DFT results

With PBEsol+DMFT, we obtain for VRuCoGa [F-43m] a maximum long-time d-shell magnetic moment in the paramagnetic phase of 0.611 Bohr magnetons, a largest unscreened (instantaneous) d-shell local moment of 1.800 Bohr magnetons and a mass enhancement factor of 1.745.
With PBEsol+DMFT, we obtain for the (0001) face of Ru [R-3m, No. 166] (4.3-Å-thick slab) a maximum long-time d-shell magnetic moment in the paramagnetic phase of 0.180 Bohr magnetons, a largest unscreened (instantaneous) d-shell local moment of 1.632 Bohr magnetons and a mass enhancement factor of 1.260.
Calculations on the (11-20) face of Co2NiCu [R3m, No. 160] (4.9-Å-thick slab) with PBEsol+DMFT yield a maximum long-time d-shell magnetic moment in the paramagnetic phase of 1.389 Bohr magnetons, a largest unscreened (instantaneous) d-shell local moment of 1.792 Bohr magnetons and a mass enhancement factor of 3.049.
Calculations on a neutral strontium monovacancy in cubic perovskite SrFeO3 [Pm-3m, No. 221] (cell size N_atoms = 35) with PBEsol+DMFT yield a maximum long-time d-shell magnetic moment in the paramagnetic phase of 3.655 Bohr magnetons and a largest unscreened (instantaneous) d-shell local moment of 3.829 Bohr magnetons.
Calculations on Co3Pt2Pd2Ni [P-4m2, No. 115] with PBEsol+DMFT yield a maximum long-time d-shell magnetic moment in the paramagnetic phase of 1.776 Bohr magnetons and a largest unscreened (instantaneous) d-shell local moment of 1.968 Bohr magnetons.
Calculations on a (110) surface slab of CrMnAl2 (thickness ~10 Å, Ga replacing the outermost Al atoms) with PBEsol+DMFT yield a maximum long-time d-shell magnetic moment in the paramagnetic phase of 0.588 Bohr magnetons, a largest unscreened (instantaneous) d-shell local moment of 2.149 Bohr magnetons and a mass enhancement factor of 1.454.
Calculations on a (11-20) surface slab of CuO2Br (slab thickness of about 9 Å, surface indexed in the ordered cell) with PBEsol+DMFT yield a maximum long-time d-shell magnetic moment in the paramagnetic phase of 0.684 Bohr magnetons, a largest unscreened (instantaneous) d-shell local moment of 0.969 Bohr magnetons and a mass enhancement factor of 2.405.
With PBEsol+DMFT, we obtain for Ir3RhCo4 [R3m] a maximum long-time d-shell magnetic moment in the paramagnetic phase of 1.092 Bohr magnetons, a largest unscreened (instantaneous) d-shell local moment of 1.744 Bohr magnetons and a mass enhancement factor of 2.252.
With PBEsol+DMFT, we obtain for the (101) face of Sc3PdGa2 [P4/mmm, No. 123] (9.4-Å-thick slab) a maximum long-time d-shell magnetic moment in the paramagnetic phase of 0.007 Bohr magnetons, a largest unscreened (instantaneous) d-shell local moment of 0.748 Bohr magnetons and a mass enhancement factor of 1.000.
Calculations on a neutral antimony monovacancy in TiMn2Sb [Fm-3m, No. 225] (cell size N_atoms = 32) with PBEsol+DMFT yield a maximum long-time d-shell magnetic moment in the paramagnetic phase of 3.050 Bohr magnetons and a largest unscreened (instantaneous) d-shell local moment of 3.337 Bohr magnetons.
With PBEsol+DMFT, we obtain for the (11-20) face of Ru2CoNi [P-6m2, No. 187] (6.5-Å-thick slab) a maximum long-time d-shell magnetic moment in the paramagnetic phase of 1.100 Bohr magnetons, a largest unscreened (instantaneous) d-shell local moment of 1.744 Bohr magnetons and a mass enhancement factor of 1.931.
Calculations on a (010) film of Pt5Ni (about 12 Å thick, with Cu for the outermost Pt) with PBEsol+DMFT yield a maximum long-time d-shell magnetic moment in the paramagnetic phase of 0.387 Bohr magnetons, a largest unscreened (instantaneous) d-shell local moment of 1.035 Bohr magnetons and a mass enhancement factor of 1.319.
With PBEsol+DMFT, we obtain for the (100) face of RuCoNiAl [I-4m2, No. 119] (5.4-Å-thick slab) a maximum long-time d-shell magnetic moment in the paramagnetic phase of 0.995 Bohr magnetons, a largest unscreened (instantaneous) d-shell local moment of 1.648 Bohr magnetons and a mass enhancement factor of 2.000.
With PBEsol+DMFT, we obtain for Nb2CrFe3 [R-3m, No. 166] a maximum long-time d-shell magnetic moment in the paramagnetic phase of 0.436 Bohr magnetons and a largest unscreened (instantaneous) d-shell local moment of 1.992 Bohr magnetons.
Calculations on Be substituting for Ni (site 1 of 2) in α-NiMoO4 [C2/m] (1 in 4) with PBEsol+DMFT yield a maximum long-time d-shell magnetic moment in the paramagnetic phase of 1.831 Bohr magnetons and a largest unscreened (instantaneous) d-shell local moment of 1.886 Bohr magnetons.
With PBEsol+DMFT, we obtain for BaVRuO6 [P312, No. 149] (remark: not the ground state) a maximum long-time d-shell magnetic moment in the paramagnetic phase of 2.242 Bohr magnetons and a largest unscreened (instantaneous) d-shell local moment of 2.589 Bohr magnetons.